Relaxed structures from a DFT study of interstitial Si in Al7BN8 (Cm)

They can include metastable forms and reference structures, such as a clean host or a free molecule. Learned potentials proposed many of the starting structures, and made any amorphous part.

A periodic cell (Al42B6N48Si, charge -2), relaxed in HSE06 with forces of up to 0.10 eV/Å left:
97
Lattice="9.7657 0 0.0055 4.8829 -9.1373 0.0027 -0.0177 0 -10.5579" pbc="T T T"
N 12.884 -6.1 -10.517
Al 4.867 -3.105 -10.521
N 7.991 -3.133 -10.484
Al 9.866 -3.108 -10.496
Al 5.01 -0.037 -10.52
Al 9.648 -6.183 -10.403
Al 7.277 -7.686 -9.841
N 5.381 -7.679 -9.73
N 10.496 -7.683 -9.656
Al 2.483 -1.522 -9.665
Al 12.343 -7.629 -9.619
N 5.506 -4.596 -9.612
N 10.346 -4.63 -9.598
Al 12.21 -4.647 -9.603
N 5.469 -1.593 -9.622
Al 7.349 -1.618 -9.622
N 10.36 -1.54 -9.617
Al 7.424 -4.696 -9.53
N 8.498 -6.315 -8.444
B 7.817 -7.669 -7.937
Al 5.149 -7.607 -7.863
Al 9.9 -7.582 -7.889
N 12.885 -7.485 -7.761
N 3.044 -4.743 -7.784
Al 9.681 -4.732 -7.834
Al 4.945 -4.549 -7.841
N 3.038 -1.575 -7.817
N 7.87 -1.587 -7.779
Al 9.761 -1.637 -7.844
Al 4.955 -1.492 -7.84
N 7.791 -4.158 -7.67
N 10.452 -9.132 -6.95
B 12.265 -6.126 -6.975
N 5.512 -6.026 -6.957
Al 7.356 -5.889 -6.975
Al 2.443 -3.168 -6.969
N 10.371 -3.147 -6.984
N 5.643 -2.988 -6.971
B 7.278 -2.943 -6.982
N 0.679 -0.12 -6.965
Si 2.495 -0.005 -7.005
Al 12.294 -9.091 -6.95
N 10.709 -6.127 -6.943
Al 4.876 -6.101 -5.258
N 12.769 -6.116 -5.322
Al 9.727 -3.088 -5.263
N 7.836 -3.001 -5.324
N 8.032 -6.06 -5.249
Al 9.914 -6.115 -5.246
N 3.098 -3.096 -5.239
Al 4.978 -3.051 -5.236
N 3.012 -0.087 -5.241
Al 0.065 -0.045 -5.209
Al 4.917 -0.012 -5.235
N 7.976 -0.011 -5.189
N 5.496 -7.622 -4.366
Al 7.38 -7.58 -4.397
Al 7.37 -4.579 -4.354
Al 12.25 -7.651 -4.312
N 10.375 -7.647 -4.306
Al 2.478 -4.579 -4.33
N 5.486 -4.595 -4.342
N 10.369 -4.571 -4.313
Al 2.47 -1.639 -4.308
N 10.359 -1.593 -4.327
N 5.474 -1.523 -4.309
Al 7.349 -1.503 -4.304
Al 4.944 -7.66 -2.58
N 7.898 -7.53 -2.575
Al 4.929 -4.584 -2.575
Al 9.818 -1.574 -2.553
N 12.793 -7.78 -2.476
Al 9.815 -7.628 -2.533
N 7.903 -4.711 -2.537
Al 9.818 -4.638 -2.532
N 3.013 -4.482 -2.489
N 3.024 -1.742 -2.499
Al 4.942 -1.576 -2.538
N 7.905 -1.439 -2.47
N 5.667 -6.117 -1.782
B 7.317 -6.113 -1.77
Al 2.495 -0.055 -1.772
Al 12.224 -6.133 -1.651
B 2.448 -3.102 -1.687
N 5.531 -3.091 -1.686
Al 7.374 -3.109 -1.651
N 10.576 -3.092 -1.7
B 7.332 -0.056 -1.682
N 0.655 -0.048 -1.739
N 5.705 -0.044 -1.724
N 10.386 -6.134 -1.635
N 7.785 -6.145 -0.316
N 2.977 -3.099 -0.109
N 3.148 -0.074 -0.078
N 7.866 -0.081 -0.129
Al 5.002 -6.098 -0.005
Al 9.74 -0.07 -0.018

A periodic cell (Al42B6N48Si, charge -3, net moment 1 μB), relaxed in HSE06 with forces of up to 0.12 eV/Å left:
97
Lattice="9.7657 0 0.0055 4.8829 -9.1373 0.0027 -0.0177 0 -10.5579" pbc="T T T"
Al 9.667 -6.166 -10.47
Al 4.866 -3.099 -10.519
N 7.982 -3.142 -10.465
Al 9.856 -3.093 -10.496
Al 5.002 -0.032 -10.511
Al 9.749 -0.042 -10.549
Al 7.36 -7.604 -9.785
N 5.458 -7.656 -9.678
N 10.471 -7.657 -9.661
Al 12.314 -7.622 -9.666
N 5.505 -4.595 -9.615
N 10.345 -4.629 -9.618
Al 12.22 -4.643 -9.649
N 5.469 -1.589 -9.61
Al 7.352 -1.625 -9.602
Al 2.486 -1.49 -9.637
N 10.361 -1.531 -9.603
Al 7.414 -4.734 -9.526
N 8.261 -6.359 -8.569
Al 9.942 -7.651 -7.859
Al 5.039 -7.617 -7.854
Al 9.693 -4.697 -7.855
B 7.95 -7.71 -7.832
N 12.846 -7.508 -7.813
N 3.039 -4.743 -7.83
Al 4.947 -4.574 -7.845
N 3.036 -1.585 -7.792
N 7.882 -1.612 -7.763
Al 9.761 -1.643 -7.836
Al 4.957 -1.514 -7.825
N 7.824 -4.183 -7.646
N 5.519 -6.068 -6.968
N 10.65 -6.119 -6.995
B 12.246 -6.116 -7.019
Al 7.361 -5.918 -6.962
Al 2.456 -3.188 -6.954
N 10.385 -3.143 -6.979
N 5.649 -3.02 -6.966
B 7.307 -2.961 -6.952
N 0.63 -0.117 -6.955
Si 2.446 -0.015 -7.008
Al 12.318 -9.112 -6.93
N 5.617 -0.051 -6.935
N 12.745 -6.118 -5.498
Al 4.848 -6.109 -5.255
Al 9.904 -6.119 -5.262
Al 9.74 -3.092 -5.253
N 7.84 -2.987 -5.328
N 12.857 -9.118 -5.159
N 8.021 -6.043 -5.231
N 3.091 -3.128 -5.216
Al 4.967 -3.054 -5.231
N 2.998 -0.11 -5.246
Al 0.055 -0.05 -5.186
Al 4.912 -0.015 -5.242
N 5.496 -7.628 -4.369
Al 7.38 -7.586 -4.412
N 5.48 -4.595 -4.35
Al 7.361 -4.565 -4.355
N 10.378 -7.648 -4.326
Al 12.276 -7.569 -4.276
Al 2.509 -4.665 -4.291
N 10.382 -4.58 -4.326
Al 2.471 -1.657 -4.29
N 10.357 -1.597 -4.311
N 5.468 -1.526 -4.302
Al 7.346 -1.484 -4.291
Al 4.906 -7.641 -2.588
N 7.913 -7.52 -2.595
N 7.915 -4.695 -2.556
Al 4.892 -4.594 -2.581
Al 9.837 -7.628 -2.549
Al 9.839 -4.624 -2.546
N 3.021 -1.686 -2.479
Al 4.935 -1.577 -2.528
Al 9.813 -1.555 -2.533
N 7.904 -1.47 -2.457
N 12.774 -7.911 -2.415
N 2.997 -4.345 -2.428
N 5.676 -6.114 -1.787
B 7.337 -6.102 -1.81
Al 12.274 -6.128 -1.769
Al 2.495 -0.007 -1.75
N 10.418 -6.128 -1.667
B 2.455 -3.054 -1.667
N 5.53 -3.098 -1.685
N 10.565 -3.067 -1.689
N 5.696 -0.056 -1.708
B 7.344 -0.079 -1.671
N 0.654 -0.022 -1.723
Al 7.372 -3.125 -1.642
N 7.813 -6.12 -0.385
N 2.976 -3.057 -0.081
N 7.88 -0.093 -0.09
Al 5.02 -6.102 -0.01
N 12.912 -6.106 -0.013
N 3.144 -0.029 -0.043

A periodic cell (Al42B6N48Si, charge -4), relaxed in HSE06:
97
Lattice="9.7657 0 0.0055 4.8829 -9.1373 0.0027 -0.0177 0 -10.5579" pbc="T T T"
Al 5 -6.141 -10.476
Al 9.7 -6.12 -10.486
N 12.875 -6.125 -10.481
Al 4.916 -3.105 -10.525
Al 9.862 -3.094 -10.538
Al 9.723 -0.053 -10.531
N 3.129 -0.018 -10.498
Al 5.002 -0.021 -10.525
Al 7.403 -1.553 -9.803
N 10.446 -1.552 -9.704
Al 2.528 -1.539 -9.662
N 5.462 -7.709 -9.587
N 10.357 -7.627 -9.595
Al 12.241 -7.627 -9.597
N 5.513 -4.6 -9.597
N 10.33 -4.617 -9.59
Al 12.211 -4.643 -9.582
Al 7.426 -4.528 -9.581
N 5.515 -1.571 -9.631
Al 7.364 -7.664 -9.55
N 7.88 -3.341 -8.185
N 8.225 -0.865 -8.233
Al 4.875 -1.511 -7.856
Al 10.134 -1.498 -7.886
Al 4.882 -7.694 -7.814
Al 9.8 -7.618 -7.808
N 12.754 -7.387 -7.755
N 2.99 -4.801 -7.794
Al 4.908 -4.685 -7.817
N 2.968 -1.368 -7.823
N 7.907 -7.913 -7.713
Al 9.783 -4.577 -7.727
B 7.948 -2.084 -7.533
N 5.487 -6.22 -6.95
N 10.617 -6.141 -6.961
B 12.205 -6.095 -7.017
N 4.999 -3.08 -7.01
N 10.607 -3.032 -7.002
B 2.464 -0.056 -6.977
N 5.546 -0.026 -6.978
Al 12.259 -8.975 -6.922
Al 7.365 -6.264 -6.945
Al 2.727 -3.095 -6.936
N 0.866 -0.002 -6.938
Si 7.687 -3.965 -6.536
N 7.929 -2.244 -6.119
N 12.756 -6.099 -5.339
Al 9.704 -3.152 -5.324
N 3 -0.121 -5.34
N 12.883 -9.037 -5.196
Al 4.873 -6.173 -5.227
Al 9.817 -6.104 -5.249
Al 4.956 -3.135 -5.201
Al 0.085 -0.056 -5.226
Al 4.896 -0.066 -5.242
N 7.974 -6.306 -5.142
N 3.078 -3.108 -5.108
Al 7.44 -1.582 -4.409
N 5.493 -7.679 -4.293
Al 7.361 -7.738 -4.284
N 10.359 -7.674 -4.325
Al 12.227 -7.607 -4.315
N 5.433 -4.693 -4.274
Al 7.363 -4.71 -4.253
Al 2.476 -4.603 -4.301
N 10.396 -4.63 -4.294
Al 2.438 -1.628 -4.315
N 5.523 -1.571 -4.348
N 10.332 -1.608 -4.337
Al 9.811 -7.637 -2.552
Al 9.782 -4.635 -2.562
Al 4.973 -1.577 -2.577
Al 9.781 -1.571 -2.572
Al 4.93 -7.678 -2.539
N 12.785 -7.705 -2.495
N 7.91 -7.61 -2.458
Al 4.938 -4.627 -2.516
N 3.037 -1.712 -2.466
N 7.887 -1.285 -2.51
N 7.88 -4.925 -2.416
N 3.026 -4.476 -2.437
Al 7.405 -3.096 -1.904
B 12.234 -9.124 -1.731
N 5.674 -6.172 -1.671
N 10.4 -6.134 -1.652
B 2.463 -3.109 -1.7
N 5.551 -3.092 -1.711
N 10.599 -3.101 -1.722
N 0.647 -0.062 -1.695
Al 2.489 -0.075 -1.653
N 5.681 -0.023 -1.727
B 7.34 -6.176 -1.642
Al 12.239 -6.111 -1.639
N 12.728 -9.102 -0.215
N 8.028 -3.061 -0.169
N 7.833 -6.17 -0.107
N 3.022 -3.107 -0.083

A periodic cell (Al42B6N48Si), relaxed in HSE06 with forces of up to 0.19 eV/Å left:
97
Lattice="9.7657 0 0.0055 4.8829 -9.1373 0.0027 -0.0177 0 -10.5579" pbc="T T T"
Al 9.705 -6.156 -10.482
N 12.88 -6.105 -10.528
Al 4.839 -3.084 -10.537
N 7.994 -3.095 -10.51
Al 9.872 -3.105 -10.498
Al 5.003 -0.033 -10.544
Al 7.259 -7.722 -9.924
Al 12.339 -7.693 -9.758
N 5.391 -7.688 -9.734
N 10.483 -7.651 -9.7
Al 2.465 -1.528 -9.675
Al 12.218 -4.662 -9.592
N 5.469 -4.58 -9.626
Al 7.356 -4.591 -9.617
N 10.344 -4.643 -9.584
N 5.462 -1.581 -9.63
Al 7.34 -1.597 -9.647
N 10.347 -1.535 -9.614
B 7.906 -7.769 -8.028
N 12.803 -7.778 -7.968
N 8.66 -6.586 -7.971
Al 4.894 -7.671 -7.927
Al 10.37 -7.456 -7.866
Al 9.736 -1.631 -7.857
Al 4.959 -1.509 -7.855
Al 9.681 -4.712 -7.836
Al 4.993 -4.592 -7.841
N 7.84 -1.684 -7.784
N 3.034 -1.528 -7.809
N 3.088 -4.709 -7.719
N 7.789 -4.252 -7.743
N 10.37 -9.098 -6.977
N 5.565 -6.166 -7.02
Al 2.438 -3.104 -6.955
N 10.366 -3.123 -6.998
N 5.648 -3.027 -6.985
B 7.28 -2.999 -7.017
N 0.659 -0.087 -6.976
Al 7.373 -0.072 -6.98
N 10.798 -5.947 -6.85
Al 7.385 -5.843 -6.876
Si 2.43 -0.081 -6.899
B 12.235 -5.733 -6.732
N 7.831 -3.041 -5.363
Al 4.923 -6.114 -5.272
N 12.809 -6.045 -5.336
Al 9.725 -3.08 -5.27
N 7.989 -6.077 -5.175
Al 9.868 -6.09 -5.209
N 3.09 -3.071 -5.235
Al 4.974 -3.055 -5.241
N 2.989 -0.075 -5.186
Al 0.036 -0.037 -5.203
Al 4.9 -0.002 -5.228
N 7.949 -0.008 -5.229
N 5.475 -7.624 -4.353
N 5.485 -4.601 -4.352
Al 7.352 -7.58 -4.307
N 10.369 -7.63 -4.329
Al 12.244 -7.64 -4.344
Al 7.36 -4.57 -4.306
N 10.364 -4.552 -4.304
Al 2.476 -4.529 -4.287
Al 2.45 -1.641 -4.277
N 10.342 -1.585 -4.34
N 5.469 -1.521 -4.336
Al 7.343 -1.516 -4.341
Al 4.935 -7.652 -2.568
Al 4.939 -4.584 -2.569
Al 4.939 -1.577 -2.558
Al 9.808 -1.57 -2.563
N 12.79 -7.762 -2.513
Al 9.828 -7.627 -2.544
N 7.907 -7.513 -2.508
N 7.903 -4.709 -2.498
Al 9.816 -4.615 -2.529
N 3.023 -4.469 -2.479
N 3.021 -1.755 -2.493
N 7.898 -1.44 -2.52
N 5.691 -6.113 -1.757
Al 2.492 -0.074 -1.779
N 0.655 -0.047 -1.751
B 7.331 -6.093 -1.721
N 10.398 -6.121 -1.669
Al 12.235 -6.121 -1.676
B 2.442 -3.098 -1.68
N 5.529 -3.082 -1.692
Al 7.368 -3.078 -1.671
N 10.576 -3.084 -1.697
B 7.325 -0.076 -1.733
N 5.7 -0.044 -1.75
N 7.823 -6.11 -0.207
N 7.862 -0.109 -0.213
N 2.957 -3.107 -0.088
N 3.15 -0.107 -0.096
Al 4.99 -6.1 -0.005
Al 9.735 -0.081 -0.04

A periodic cell (Al42B6N48Si, charge +4), relaxed in DD-RSH-CAM with forces of up to 0.16 eV/Å left:
97
Lattice="9.7657 0 0.0055 4.8829 -9.1373 0.0027 -0.0177 0 -10.5579" pbc="T T T"
Al 4.967 -6.101 -10.548
Al 9.665 -6.095 -10.49
N 12.831 -6.134 -10.49
N 7.985 -3.108 -10.545
Al 9.857 -3.098 -10.524
N 3.092 -0.03 -10.537
Al 12.407 -7.758 -9.841
Al 7.265 -7.655 -9.781
N 5.418 -7.682 -9.667
N 5.462 -1.58 -9.65
Al 7.337 -1.633 -9.694
Al 2.437 -1.548 -9.703
Al 2.455 -4.624 -9.61
N 5.423 -4.568 -9.616
Al 7.308 -4.561 -9.649
N 10.347 -4.641 -9.568
N 10.334 -1.54 -9.622
N 10.173 -7.646 -9.331
B 9.34 -8.18 -8.176
N 12.791 -7.917 -8.033
N 7.963 -7.812 -7.915
Al 4.875 -7.645 -7.905
Al 4.962 -1.609 -7.905
Al 9.75 -1.592 -7.881
Al 4.968 -4.597 -7.828
N 7.87 -4.479 -7.791
Al 9.766 -4.492 -7.829
N 7.841 -1.797 -7.818
N 3.051 -1.478 -7.833
Al 11.156 -7.274 -7.718
N 3.049 -4.643 -7.678
N 10.227 -8.916 -7.157
N 5.513 -6.166 -7.018
Al 7.358 -6.079 -6.979
N 5.68 -3.053 -6.985
B 7.308 -3.102 -6.977
N 10.391 -3.014 -6.962
Al 7.409 -0.239 -7.009
Si 2.411 -0.071 -6.97
N 0.67 -0.032 -7.012
Al 2.451 -3.006 -6.919
N 10.72 -5.815 -6.816
B 12.179 -5.486 -6.603
N 7.831 -3.056 -5.407
N 7.847 -9.131 -5.304
N 12.788 -9.126 -5.289
Al 4.895 -6.072 -5.262
N 7.973 -6.112 -5.266
N 12.763 -5.97 -5.33
Al 9.735 -9.077 -5.24
Al 9.828 -6.043 -5.15
N 3.084 -3.014 -5.211
Al 4.968 -3.043 -5.229
Al 9.724 -3.038 -5.236
Al 0.024 -0.001 -5.209
N 5.435 -7.593 -4.357
N 5.479 -4.581 -4.35
Al 7.35 -4.597 -4.354
N 5.453 -1.461 -4.397
Al 7.329 -1.508 -4.361
Al 7.312 -7.55 -4.301
N 10.358 -7.603 -4.347
Al 12.227 -7.619 -4.341
N 10.34 -4.517 -4.275
Al 2.439 -1.567 -4.279
N 10.332 -1.531 -4.342
Al 2.451 -4.453 -4.232
Al 4.918 -7.64 -2.565
Al 4.94 -4.57 -2.568
Al 4.928 -1.552 -2.588
Al 9.803 -1.54 -2.562
N 12.768 -7.755 -2.517
Al 9.806 -7.609 -2.549
N 7.888 -7.493 -2.501
N 7.884 -4.736 -2.512
Al 9.795 -4.605 -2.505
N 3.015 -4.446 -2.452
N 3.015 -1.682 -2.483
N 7.879 -1.421 -2.548
B 7.319 -0.067 -1.771
N 5.674 -6.107 -1.733
B 7.3 -6.093 -1.733
Al 12.228 -6.104 -1.68
B 2.424 -3.079 -1.684
N 5.52 -3.053 -1.72
Al 7.354 -3.078 -1.712
N 10.567 -3.067 -1.701
N 0.644 -0.023 -1.734
Al 2.475 -0.026 -1.722
N 5.678 -0.009 -1.729
N 10.389 -6.134 -1.622
N 7.846 -0.121 -0.23
N 7.815 -6.106 -0.116
N 2.953 -3.093 -0.095
Al 4.846 -3.088 -0.02
Al 4.967 -0.086 -0.013
Al 9.763 -0.077 -0.037

A periodic cell (Al42B6N48Si, charge +3, net moment 1 μB), relaxed in DD-RSH-CAM:
97
Lattice="9.7657 0 0.0055 4.8829 -9.1373 0.0027 -0.0177 0 -10.5579" pbc="T T T"
N 3.07 -0.031 -10.552
Al 4.96 -6.112 -10.543
Al 9.687 -6.104 -10.485
N 12.832 -6.138 -10.494
N 7.99 -3.111 -10.546
Al 9.859 -3.093 -10.521
Al 4.935 -0.075 -10.511
Al 7.274 -7.662 -9.751
Al 12.322 -7.747 -9.824
N 5.424 -7.679 -9.659
N 5.485 -1.609 -9.666
Al 7.345 -1.631 -9.691
Al 2.436 -1.542 -9.699
N 5.428 -4.577 -9.62
Al 7.313 -4.567 -9.65
N 10.348 -4.631 -9.569
Al 12.222 -4.631 -9.602
N 10.33 -1.534 -9.622
N 10.27 -7.637 -9.401
B 9.347 -8.354 -8.281
N 12.763 -7.887 -8.015
N 7.975 -7.793 -7.91
Al 4.849 -7.635 -7.905
Al 9.751 -1.585 -7.875
Al 4.943 -1.539 -7.925
Al 4.975 -4.584 -7.829
N 7.866 -4.477 -7.791
Al 9.762 -4.492 -7.829
N 7.854 -1.788 -7.815
N 3.02 -1.488 -7.828
Al 11.069 -7.308 -7.709
N 3.048 -4.644 -7.682
N 10.305 -8.956 -7.106
N 5.514 -6.159 -7.02
Al 7.372 -6.104 -6.994
B 7.299 -3.089 -6.987
N 5.673 -3.03 -6.999
N 10.386 -3.015 -6.957
Al 7.392 -0.226 -7
N 0.666 -0.022 -7.01
Si 2.415 -0.047 -6.994
Al 2.448 -3.01 -6.919
N 10.713 -5.816 -6.817
B 12.175 -5.506 -6.62
N 7.828 -3.051 -5.401
N 7.854 -9.129 -5.313
N 12.8 -9.13 -5.274
Al 4.897 -6.07 -5.27
N 7.974 -6.106 -5.265
N 12.761 -5.973 -5.333
Al 4.911 -9.136 -5.21
Al 9.751 -9.078 -5.248
Al 9.829 -6.043 -5.151
N 3.087 -3.015 -5.211
Al 4.973 -3.032 -5.241
Al 9.721 -3.035 -5.236
N 5.44 -7.589 -4.356
N 5.476 -4.577 -4.356
Al 7.348 -4.596 -4.358
N 5.452 -1.461 -4.381
Al 7.327 -1.505 -4.353
N 10.356 -7.6 -4.335
Al 12.226 -7.621 -4.343
Al 7.32 -7.55 -4.309
N 10.34 -4.514 -4.276
Al 2.447 -1.562 -4.287
N 10.337 -1.529 -4.34
Al 2.453 -4.455 -4.24
Al 4.916 -7.638 -2.566
Al 4.942 -4.571 -2.572
Al 4.929 -1.546 -2.573
Al 9.802 -1.536 -2.56
N 12.767 -7.749 -2.518
Al 9.811 -7.615 -2.536
N 7.89 -7.493 -2.505
N 7.885 -4.735 -2.513
Al 9.796 -4.603 -2.506
N 3.017 -4.446 -2.457
N 3.013 -1.679 -2.486
N 7.878 -1.423 -2.54
N 5.677 -6.107 -1.731
B 7.306 -6.099 -1.726
Al 12.231 -6.102 -1.68
B 2.427 -3.076 -1.684
N 5.52 -3.059 -1.722
Al 7.353 -3.079 -1.708
N 10.568 -3.064 -1.701
B 7.309 -0.067 -1.748
N 0.637 -0.019 -1.734
Al 2.469 -0.022 -1.723
N 5.673 -0.012 -1.706
N 10.392 -6.125 -1.628
N 7.85 -0.109 -0.219
N 7.827 -6.115 -0.114
N 2.953 -3.093 -0.096
Al 4.852 -3.093 -0.018
Al 9.753 -0.061 -0.029

A periodic cell (Al42B6N48Si, charge +2), relaxed in DD-RSH-CAM:
97
Lattice="9.7657 0 0.0055 4.8829 -9.1373 0.0027 -0.0177 0 -10.5579" pbc="T T T"
Al 5.009 -0.009 -10.554
Al 5.033 -6.097 -10.539
N 12.937 -6.1 -10.545
N 7.998 -3.061 -10.541
Al 9.87 -3.08 -10.518
N 3.119 -0.002 -10.467
Al 12.353 -7.693 -9.867
N 10.522 -7.592 -9.81
Al 7.418 -7.545 -9.732
Al 7.347 -4.526 -9.654
Al 7.344 -1.572 -9.685
Al 2.445 -1.548 -9.664
N 5.534 -7.656 -9.615
Al 2.479 -4.655 -9.622
N 5.468 -4.551 -9.614
N 10.36 -4.628 -9.591
N 5.466 -1.556 -9.644
N 10.338 -1.528 -9.6
N 8.477 -7.059 -8.145
N 12.692 -7.812 -8.032
Al 10.578 -7.328 -8.021
Al 4.83 -7.651 -7.896
Al 4.915 -1.585 -7.898
Al 9.707 -1.606 -7.862
Al 4.97 -4.608 -7.836
Al 9.747 -4.545 -7.845
N 7.847 -4.353 -7.777
N 3.003 -1.661 -7.811
N 7.792 -1.706 -7.791
N 3.052 -4.739 -7.708
B 8.618 -8.272 -7.485
N 10.033 -8.938 -7.098
N 5.536 -6.175 -7.019
Al 7.386 -5.983 -7.008
B 7.285 -3.058 -7
N 10.362 -3.053 -6.967
N 5.652 -3.045 -6.988
N 0.644 -0.077 -6.969
Al 7.35 -0.093 -7.017
N 10.705 -5.903 -6.878
Al 2.424 -3.157 -6.917
Si 2.375 -0.297 -6.826
B 12.163 -5.686 -6.708
N 12.757 -6.041 -5.357
N 7.818 -3.061 -5.399
Al 4.895 -6.106 -5.274
N 7.968 -6.137 -5.268
N 7.885 -0.006 -5.28
Al 9.838 -6.084 -5.202
N 3.069 -3.061 -5.203
Al 4.956 -3.066 -5.236
Al 9.705 -3.065 -5.246
Al 4.825 -0.002 -5.182
Al 9.763 -0.03 -5.18
N 2.925 -0.119 -5.136
N 10.346 -7.634 -4.352
N 5.474 -4.609 -4.358
Al 7.348 -4.611 -4.363
N 5.456 -1.515 -4.367
Al 7.327 -1.528 -4.36
N 5.439 -7.618 -4.35
Al 7.316 -7.587 -4.286
Al 12.216 -7.638 -4.35
Al 2.46 -4.526 -4.269
N 10.348 -4.546 -4.324
N 10.309 -1.571 -4.319
Al 2.416 -1.655 -4.193
Al 4.935 -7.639 -2.555
Al 9.837 -7.608 -2.553
Al 4.951 -4.578 -2.568
Al 9.812 -4.582 -2.555
Al 4.942 -1.564 -2.562
N 12.787 -7.755 -2.532
N 7.917 -7.494 -2.492
N 7.901 -4.706 -2.54
N 3.034 -4.443 -2.481
Al 9.8 -1.532 -2.534
N 7.89 -1.418 -2.546
N 3.026 -1.7 -2.422
B 7.341 -0.064 -1.757
N 5.695 -0.031 -1.757
N 5.709 -6.105 -1.74
B 7.339 -6.075 -1.728
N 10.43 -6.085 -1.726
Al 12.264 -6.096 -1.697
B 2.449 -3.072 -1.665
N 5.537 -3.069 -1.707
Al 7.371 -3.068 -1.708
N 10.579 -3.062 -1.701
N 0.673 -0.016 -1.718
Al 2.507 -0.01 -1.667
N 7.864 -6.045 -0.195
N 7.916 -0.096 -0.233
N 2.963 -3.09 -0.086
Al 9.767 -6.095 -0.017
Al 4.863 -3.07 -0.001
Al 0.039 -0.035 -0.005

A periodic cell (Al42B6N48Si, charge +1, net moment 1 μB), relaxed in DD-RSH-CAM with forces of up to 0.31 eV/Å left:
97
Lattice="9.7657 0 0.0055 4.8829 -9.1373 0.0027 -0.0177 0 -10.5579" pbc="T T T"
Al 5.043 -6.105 -10.537
N 12.941 -6.104 -10.54
N 7.997 -3.062 -10.536
Al 9.873 -3.08 -10.51
N 3.122 -0.004 -10.495
Al 5.006 -0.013 -10.549
Al 12.359 -7.695 -9.844
N 10.531 -7.6 -9.808
Al 7.452 -7.552 -9.708
Al 7.347 -1.571 -9.673
N 5.55 -7.659 -9.614
Al 2.477 -4.66 -9.613
N 5.468 -4.554 -9.617
N 10.356 -4.631 -9.589
Al 7.349 -4.535 -9.65
N 5.466 -1.56 -9.647
Al 2.458 -1.532 -9.644
N 10.345 -1.529 -9.596
N 8.489 -6.927 -8.217
N 12.72 -7.816 -8.025
Al 10.524 -7.346 -8.015
Al 4.844 -7.66 -7.893
Al 4.91 -1.553 -7.895
Al 9.712 -1.606 -7.852
Al 4.979 -4.605 -7.832
Al 9.725 -4.572 -7.843
N 7.827 -4.326 -7.768
N 3.006 -1.679 -7.794
N 7.803 -1.698 -7.789
N 3.056 -4.748 -7.705
B 8.545 -8.181 -7.495
N 10.127 -8.98 -7.086
N 5.546 -6.175 -7.019
Al 7.405 -5.985 -7.006
N 10.354 -3.072 -6.968
N 5.645 -3.035 -6.992
B 7.28 -3.045 -7.009
N 0.656 -0.081 -6.969
Al 7.309 -0.088 -7.015
N 10.71 -5.916 -6.878
Al 2.42 -3.166 -6.911
Si 2.405 -0.257 -6.847
B 12.167 -5.704 -6.714
N 12.762 -6.05 -5.357
N 7.813 -3.051 -5.391
Al 4.901 -6.108 -5.278
N 7.963 -6.109 -5.254
N 7.896 -0.007 -5.279
Al 9.696 -9.123 -5.222
Al 9.83 -6.096 -5.209
N 3.065 -3.08 -5.196
Al 4.952 -3.057 -5.241
Al 9.698 -3.073 -5.247
Al 9.772 -0.038 -5.188
N 2.918 -0.151 -5.12
N 5.445 -7.622 -4.355
Al 12.215 -7.646 -4.355
N 5.467 -4.604 -4.358
Al 7.341 -4.597 -4.36
N 5.449 -1.504 -4.369
Al 7.322 -1.52 -4.363
Al 7.328 -7.597 -4.313
N 10.345 -7.635 -4.349
N 10.348 -4.557 -4.322
Al 2.458 -4.541 -4.269
N 10.302 -1.583 -4.314
Al 2.411 -1.672 -4.195
Al 4.938 -7.641 -2.563
Al 9.834 -7.611 -2.556
Al 4.946 -4.578 -2.569
Al 9.809 -4.588 -2.553
Al 4.939 -1.562 -2.568
N 12.789 -7.756 -2.532
N 7.914 -7.494 -2.508
N 7.898 -4.695 -2.541
N 3.03 -4.452 -2.476
Al 9.795 -1.536 -2.534
N 7.886 -1.417 -2.542
N 3.021 -1.712 -2.422
B 7.341 -0.065 -1.752
N 5.697 -0.032 -1.755
N 5.703 -6.106 -1.747
B 7.337 -6.075 -1.733
N 10.425 -6.091 -1.718
Al 12.261 -6.103 -1.688
B 2.447 -3.07 -1.658
N 5.533 -3.069 -1.708
Al 7.368 -3.066 -1.702
N 10.575 -3.065 -1.697
N 0.671 -0.018 -1.721
Al 2.505 -0.009 -1.68
N 7.852 -6.047 -0.222
N 7.921 -0.095 -0.229
N 2.961 -3.09 -0.079
Al 9.753 -6.106 -0.002
Al 4.861 -3.07 0.002
Al 0.048 -0.033 0
